Task: estimate the rev-vdW-DF2 result for a sheet of TaV3Te8 (R-3m) (2 layers).
Answer: magnetic moment 0.32 μ_B/atom